First-principles data

compound	case	theory	remark	result
bare Ru(0001) surface	Al atom (in AlCl2; bonded to 2 Cl, and to 3 Ru of the surface) of reacted AlCl3 (split into AlCl2 (on Ru) and Cl (on Ru)), coverage = 0.99/nm2	RPBE ΔSCF on r²SCAN+rVV10 geometries	not checked against measurements; other products may be lower	Al 2p3/2 BE shift from Al with 3 bonded Cl neighbors in AlCl3 vapor (WF of the adsorbate-free surface added) -4.53 eV
bare AlN(10-10)	surface Al atom (bonded to H and 3 N; 0.1 Å above the adsorbate-free surface's top heavy atom) beside reacted SiH4 (split into SiH3 (on N) and H (on Al)), coverage 1.08 per nm²	PBEsol ΔSCF on r²SCAN+rVV10 geometries	its lab check passed, but had no case like this; other products may be lower	XPS chemical shift of Al 2p3/2 from the substrate component 0.47 eV
bare Co(0001) surface	Al atom (in CH3Al; bonded to C, and to 3 Co of the surface) of reacted AlMe3 (split into CH3Al (on Co) and 2 × CH3 (on Co)), coverage = 1.19/nm2	r²SCAN ΔSCF on r²SCAN+rVV10 geometries	not checked against measurements; other products may be lower	core-level Al 2p3/2 binding-energy shift (relative to Al bonded to 3 C in gaseous AlMe3, after adding the adsorbate-free surface's work function) -1.82 eV; initial-state part of the Al 2p3/2 shift (relative to Al bonded to 3 C in gaseous AlMe3, after adding the adsorbate-free surface's work function) 1.76 eV; final-state (screening) part of the Al 2p3/2 shift (relative to Al bonded to 3 C in gaseous AlMe3, after adding the adsorbate-free surface's work function) -3.58 eV
clean α-Al2O3(0001)	surface Al atom (bonded to 3 O, and to S of the adsorbate; 0.3 Å above the adsorbate-free surface's top heavy atom) beside intact adsorbed EtSH, coverage = 0.73/nm2	PBEsol ΔSCF on r²SCAN+rVV10 geometries	its lab check passed, but had no case like this	XPS chemical shift of Al 2p3/2 from the substrate component -0.16 eV